Computed values

We ran PBE0-D3(BJ) on the gas-phase reaction AlHCl2 → AlCl2 + H (remark: not checked against measurements) and found that its bond dissociation enthalpy at 298 K is 331.1 kJ mol⁻¹ and its ΔS of reaction at T = 298 K and p = 1 bar is 116 J/(mol K).
When the gas-phase reaction GaH2(OMe) → GaH(OMe) + H is calculated with PBE0-D3(BJ) (remark: not checked against measurements), the bond dissociation enthalpy at 298 K is 318.5 kJ mol⁻¹ and the ΔS of reaction at T = 298 K and p = 1 bar is 119 J/(mol K).
When the gas-phase reaction AsH2(SiH3) → AsH2 + SiH3 is calculated with ωB97M(2)//PBE0-D3(BJ), the bond dissociation enthalpy at 298 K is 276.6 kJ mol⁻¹.
We ran CCSD(T)//PBE0-D3(BJ) on the gas-phase reaction Ru(dmp)2 → Ru(dmp) + dmp (dmp: 3-dimethylaminopropyl) (remark: not checked against measurements; a ground state's spin is unsure; a large T1 diagnostic) and found that its bond dissociation enthalpy at 298 K is 411.4 kJ mol⁻¹.
When the gas-phase reaction AlF3(SMe2) → AlF3 + Me2S is calculated with CCSD(T)//PBE0-D3(BJ), the bond dissociation enthalpy at 298 K is 120.1 kJ mol⁻¹.
We ran CCSD(T)//PBE0-D3(BJ) on the gas-phase reaction AuCl(NH3) → AuCl + NH3 and found that its bond dissociation enthalpy at 298 K is 191.8 kJ mol⁻¹.
We ran CCSD(T)//PBE0-D3(BJ) on the gas-phase reaction AlCl2(OEt) → AlCl(OEt) + Cl (remark: not checked against measurements) and found that its bond dissociation enthalpy at 298 K is 486.3 kJ mol⁻¹.
We ran ωB97M-V//PBE0-D3(BJ) on the gas-phase reaction Cu(hfac)(NH3) → Cu(hfac) + NH3 (hfac: hexafluoroacetylacetonato) (remark: this method missed its lab check) and found that its bond dissociation enthalpy at 298 K is 132.7 kJ mol⁻¹, its free energy change ΔG for the reaction at 298 K, 1 bar is 94 kJ mol⁻¹, its free energy change ΔG for the reaction at 500 K, 1 bar is 66 kJ mol⁻¹ and its free energy change ΔG for the reaction at 700 K, 1 bar is 38 kJ mol⁻¹.
When the gas-phase reaction Cu(OEt) → Cu + OEt is calculated with PBE0-D3(BJ) (remark: not checked against measurements), the bond dissociation enthalpy at 298 K is 224.8 kJ mol⁻¹ and the ΔS of reaction at T = 298 K and p = 1 bar is 126 J/(mol K).
When the gas-phase reaction NbCl5(NH2Me) → NbCl5 + MeNH2 is calculated with PBE0-D3(BJ) (remark: not checked against measurements), the bond dissociation enthalpy at 298 K is 116.7 kJ mol⁻¹ and the ΔS of reaction at T = 298 K and p = 1 bar is 157 J/(mol K).
We ran ωB97M(2)//PBE0-D3(BJ) on the gas-phase reaction BiBr3 → BiBr2 + Br (remark: not checked against measurements) and found that its bond dissociation enthalpy at 298 K is 244.1 kJ mol⁻¹.
When the gas-phase reaction TeClBr → TeCl + Br is calculated with ωB97M-V//PBE0-D3(BJ) (remark: spin-orbit coupling is treated only roughly), the bond dissociation enthalpy at 298 K is 190.7 kJ mol⁻¹, the free energy change ΔG for the reaction at 298 K, 1 bar is 159 kJ mol⁻¹, the free energy change ΔG for the reaction at 500 K, 1 bar is 136 kJ mol⁻¹ and the free energy change ΔG for the reaction at 700 K, 1 bar is 114 kJ mol⁻¹.
We ran r2SCAN-D4//PBE0-D3(BJ) on the gas-phase reaction SbCl3(py) → SbCl3 + pyridine (py: pyridine) (remark: not checked against measurements) and found that its bond dissociation enthalpy at 298 K is 48.8 kJ mol⁻¹.
We ran ωB97M(2)//PBE0-D3(BJ) on the gas-phase reaction PMe2Cl → PMe2 + Cl and found that its bond dissociation enthalpy at 298 K is 356.9 kJ mol⁻¹.
We ran r2SCAN-D4//PBE0-D3(BJ) on the gas-phase reaction HfCl3(NHEt) → HfCl3 + NHEt (remark: not checked against measurements) and found that its bond dissociation enthalpy at 298 K is 405.3 kJ mol⁻¹.
We ran ωB97M-V//PBE0-D3(BJ) on the gas-phase reaction SiMe(OH)3 → SiMe(OH)2 + OH (remark: not checked against measurements) and found that its bond dissociation enthalpy at 298 K is 570.9 kJ mol⁻¹, its free energy change ΔG for the reaction at 298 K, 1 bar is 523 kJ mol⁻¹, its free energy change ΔG for the reaction at 500 K, 1 bar is 490 kJ mol⁻¹ and its free energy change ΔG for the reaction at 700 K, 1 bar is 457 kJ mol⁻¹.
When the gas-phase reaction Sc(NCO)3 → Sc(NCO)2 + NCO is calculated with CCSD(T)//PBE0-D3(BJ) (remark: not checked against measurements), the bond dissociation enthalpy at 298 K is 520.9 kJ mol⁻¹.
When the gas-phase reaction GeMe3(vinyl) → GeMe3 + vinyl is calculated with r2SCAN-D4//PBE0-D3(BJ) (remark: not checked against measurements), the bond dissociation enthalpy at 298 K is 341.5 kJ mol⁻¹.
We ran PBE0-D3(BJ) on the gas-phase reaction Ir(acac)(cod) → Ir(acac) + cod (acac: acetylacetonato, cod: 1,5-cyclooctadiene) (remark: not checked against measurements) and found that its bond dissociation enthalpy at 298 K is 491.6 kJ mol⁻¹ and its ΔS of reaction at T = 298 K and p = 1 bar is 214 J/(mol K).
When the gas-phase reaction Sn(OMe)2 → Sn(OMe) + OMe is calculated with ωB97M(2)//PBE0-D3(BJ) (remark: not checked against measurements), the bond dissociation enthalpy at 298 K is 346.4 kJ mol⁻¹.
When the gas-phase reaction V(NtBu)(NH2)3 → V(NtBu)(NH2)2 + NH2 is calculated with ωB97M(2)//PBE0-D3(BJ) (remark: not checked against measurements), the bond dissociation enthalpy at 298 K is 339.3 kJ mol⁻¹.
We ran ωB97M(2)//PBE0-D3(BJ) on the gas-phase reaction ZnCl2(C2H4) → ZnCl2 + C2H4 (remark: not checked against measurements; a ligand is only loosely held) and found that its bond dissociation enthalpy at 298 K is 30.5 kJ mol⁻¹.
When the gas-phase reaction BH2(iBu) → BH2 + iBu is calculated with ωB97M(2)//PBE0-D3(BJ) (remark: not checked against measurements), the bond dissociation enthalpy at 298 K is 436.3 kJ mol⁻¹.
We ran ωB97M-V//PBE0-D3(BJ) on the gas-phase reaction NiCl2(cod) → NiCl(cod) + Cl (cod: 1,5-cyclooctadiene) (remark: unsure, as CCSD(T) disagrees; a ground state's spin is unsure) and found that its bond dissociation enthalpy at 298 K is 265.8 kJ mol⁻¹, its free energy change ΔG for the reaction at 298 K, 1 bar is 226 kJ mol⁻¹, its free energy change ΔG for the reaction at 500 K, 1 bar is 199 kJ mol⁻¹ and its free energy change ΔG for the reaction at 700 K, 1 bar is 172 kJ mol⁻¹.
We ran ωB97M-V//PBE0-D3(BJ) on the gas-phase reaction HfCl4(NMe3) → HfCl4 + NMe3 (remark: not checked against measurements) and found that its bond dissociation enthalpy at 298 K is 103.5 kJ mol⁻¹, its free energy change ΔG for the reaction at 298 K, 1 bar is 53 kJ mol⁻¹, its free energy change ΔG for the reaction at 500 K, 1 bar is 17 kJ mol⁻¹ and its free energy change ΔG for the reaction at 700 K, 1 bar is -17 kJ mol⁻¹.
When the gas-phase reaction Hf(tBu)(OMe)3 → Hf(OMe)3 + tBu is calculated with r2SCAN-D4//PBE0-D3(BJ) (remark: not checked against measurements), the bond dissociation enthalpy at 298 K is 242.4 kJ mol⁻¹.
We ran PBE0-D3(BJ) on the gas-phase reaction Pb(NEtMe)4 → Pb(NEtMe)3 + NEtMe (remark: not checked against measurements) and found that its bond dissociation enthalpy at 298 K is 82.9 kJ mol⁻¹ and its ΔS of reaction at T = 298 K and p = 1 bar is 215 J/(mol K).
We ran r2SCAN-D4//PBE0-D3(BJ) on the gas-phase reaction Be(OEt)2 → Be(OEt) + OEt (remark: not checked against measurements) and found that its bond dissociation enthalpy at 298 K is 476.1 kJ mol⁻¹.
We ran ωB97M-V//PBE0-D3(BJ) in PySCF on the gas-phase reaction YCp2F → YCp2 + F (remark: not checked against measurements) and found that its bond dissociation enthalpy at 298 K is 664.8 kJ mol⁻¹.
When the gas-phase reaction Fe(CO)4(PEt3) → Fe(CO)4 + PEt3 is calculated with ωB97M(2)//PBE0-D3(BJ) (remark: this method missed its lab check; far from the other functionals; a ground state's spin is unsure), the bond dissociation enthalpy at 298 K is 336.1 kJ mol⁻¹.
When the gas-phase reaction SnMe3(GeH3) → SnMe3 + GeH3 is calculated with PBE0-D3(BJ), the bond dissociation enthalpy at 298 K is 267.2 kJ mol⁻¹ and the ΔS of reaction at T = 298 K and p = 1 bar is 161 J/(mol K).
When the gas-phase reaction BBr3(PH3) → BBr3 + PH3 is calculated with PBE0-D3(BJ) (remark: this method missed its lab check), the bond dissociation enthalpy at 298 K is 58.2 kJ mol⁻¹ and the ΔS of reaction at T = 298 K and p = 1 bar is 150 J/(mol K).